ordered CaAuMg1.5Zn0.5Ga in C2 / r²SCAN / average DOS within approximately ±0.4 eV of the Fermi level 0.379 states/eV per atom / Voigt–Reuss–Hill shear modulus 33.35 GPa / Hill-averaged Young's modulus 84.17 GPa / νH 0.262 / polycrystalline P-wave velocity 4.152 km s⁻¹ / vt (polycrystal) 2.359 km s⁻¹
MnFe6Al5 in Cmmm, (0 1 0) slab, t_film = 6.0 Å / r²SCAN / net magnetic moment μ 1.45 μ_B/atom
PtPdS4 in P2_1/c, I_{S} defect (next to 2 Pd and 1 S), with 6.25% iodine / rVV10 / calculated widest gap in the density of states around EF 0.242 eV / calculated E_gap (HOMO-LUMO) 0.242 eV
Ca3Mg7Zn4 in C2/m, In_{Mg} defect (3-fold site), substitution level 1/21 / PBEsol / substitution energy -0.52 eV
scheelite holmium vanadate, (0 0 1) slab, t_film = 11.1 Å / PBEsol / electron affinity χ 5.90 eV
fluorite-type CoSi2 in Fm-3m, Sb substituting for Co, 1 in 8 / HSE06 / substitution energy 3.74 eV
Co2Al5 in P63/mmc, Pb substituting for Co (12-fold site), 1 in 8 / optB86b-vdW / average DOS within approximately ±0.4 eV of the Fermi level 0.387 states/eV per atom
ordered LiCdInTe2.5Se0.5 in P1 / r²SCAN / directionally averaged hole effective mass (harmonic mean) 0.354 m_e / Voigt–Reuss–Hill shear modulus 12.90 GPa / Hill-averaged Young's modulus 33.86 GPa / excess enthalpy over a mechanical mixture of Cm LiCdInSe3 and Cm LiCdInTe3 -3.058 meV per atom / νH 0.313 / polycrystalline P-wave velocity 3.070 km s⁻¹